compound  symmetry  theory  result  measured
CsLi2AcBi2  P-3m1, trigonal  r²SCAN+rVV10  energy spacing of the two uppermost valence bands 0.00 eV  -
ScIrF6  R-3, rhombohedral  DFT-r2SCAN  stiffness matrix element C11 49.1 GPa; stiffness matrix element C12 -6.7 GPa; stiffness matrix element C13 25.6 GPa; stiffness matrix element C33 69.8 GPa; stiffness matrix element C44 46.6 GPa; stiffness matrix element C14 -23.8 GPa  -
Mg4Zn3Sb2O12  C2/c, monoclinic  r²SCAN+SOC  r2SCAN band gap with spin-orbit coupling 2.50 eV  -
C8H16Cl2N4O2  P2_1, monoclinic  r²SCAN+rVV10  energy spacing of the two uppermost valence bands 0.00 eV  -
Sc2V4Al3C3  C2/c  DFT-r2SCAN  site-projected magnetic moment of Sc 0.03 μ_B  -
CmBN2  R-3c, rhombohedral  r²SCAN shifted to the HSE06 gap  long-wavelength refractive index 2.50; optical dielectric constant 6.26; real part of the complex refractive index at 589 nm 2.62; optical anisotropy Δn in the long-wavelength limit 0.071; birefringence value (Δn) at λ = 589 nm 0.075; Abbe number Vd 16  -
Y6PdAl  I4/mmm, tetragonal  DFT-r2SCAN  Bader volume averaged over Y sites 26.5 Å3; Bader volume averaged over Pd sites 32.5 Å3; Bader volume averaged over Al sites 32.9 Å3  -
LuCu2ScO2Se2  P4mm  r²SCAN shifted to the HSE06 gap  long-wavelength refractive index 2.73; optical dielectric constant 7.47; real part of the complex refractive index at 589 nm 3.01; optical anisotropy Δn in the long-wavelength limit 0.065; birefringence value (Δn) at λ = 589 nm 0.155; lowest photon energy with direct absorption coefficient α_dir ≥ 1 μm⁻¹ 2.35 eV  -
Mg8Ir2In  C2/m, monoclinic  DFT-r2SCAN  Ir 5d orbital occupancy per atom 8.9; occupied Ir 5d band center relative to the Fermi level -2.19 eV; In 5s orbital occupancy per atom 1.7; occupied In 5s band center relative to the Fermi level -5.48 eV; In 5p orbital occupancy per atom 3.6; occupied In 5p band center relative to the Fermi level -2.14 eV  -
rhenium dinitride  P2_1/c, monoclinic  DFT-r2SCAN  enthalpy of formation 0.0 eV per atom  -
Ba7SnBi2O2  I4/mmm  r²SCAN+rVV10  enthalpy of formation -1.7 eV per atom  -
MoO(HSO4)(SO4)  P2_1/c, monoclinic  r²SCAN+U+rVV10 shifted to the HSE06 gap  lowest photon energy with direct absorption coefficient α_dir ≥ 1 μm⁻¹ 3.48 eV; calculated absorption onset energy minus bandgap 0.01 eV; lowest photon energy with direct absorption coefficient α_dir ≥ 10 μm⁻¹ 4.40 eV; linear absorption coefficient (direct transitions, 589 nm) 0.00 per μm; ideal PCE at 0.5 μm absorber thickness (direct transitions only) 0.8 %  -
BaGeP  Pmma, orthorhombic  r²SCAN+rVV10  reflectivity at 450 nm 27 %; reflectivity at 550 nm 30 %; reflectivity at 633 nm 31 %; reflectivity at 650 nm 31 %  -
delta-CsPbI3  Pnma  r²SCAN+rVV10  calculated smallest direct gap 2.87 eV; calculated band gap with SOC 2.14 eV  -
Ca3Ir2Zn3  Cmcm  DFT-r2SCAN  Ca 3d projected DOS at the Fermi level (states/eV per Ca atom) 0.27; Ir 5d projected DOS at the Fermi level (states/eV per Ir atom) 0.33; Zn 3d projected DOS at the Fermi level (states/eV per Zn atom) 0.008  -
MnInAlTe4  I-4, tetragonal  DFT-HSE06  calculated bandgap energy 1.9 eV  -
YNiSi  Pnma, orthorhombic  DFT-r2SCAN  Y 4d projected DOS at the Fermi level (states/eV per Y atom) 0.52; Ni 3d projected DOS at the Fermi level (states/eV per Ni atom) 0.59; Si 3p projected DOS at the Fermi level (states/eV per Si atom) 0.42  -
Ca2MgCl6  C2/m, monoclinic  r²SCAN+rVV10  energy above the hull (EAH) 41 meV atom⁻¹; cohesive energy 4.14 eV per atom; mass density 2.26 g/cm³  -
Pm2MgTiO6  P21/c  DFT-r2SCAN  average electron effective mass 3.10 m₀  -
GaS  P-6m2  r²SCAN+rVV10  energy above the hull (EAH) 0.0 meV atom⁻¹; cohesive energy 3.83 eV per atom; mass density 3.92 g/cm³  GaS (hexagonal, P63/mmc): density = 3.8 g/cm³ (298 K)
Pb2Cu(AsO4)2  C2/m, monoclinic  DFT-r2SCAN  average electron effective mass 5.50 m₀  -
PdPtIn2  Fm-3m  DFT-r2SCAN  lightness (L*) 71; color coordinate a* -1; CIE b* -1; metric chroma C*ab 1  -
La3Mg4Ir4  Immm, orthorhombic  DFT-r2SCAN  DOS at EF 0.39 per eV per atom  -
Sr6ZnRu2O12  C2/m, monoclinic  DFT-r2SCAN  enthalpy of formation -2.4 eV per atom  -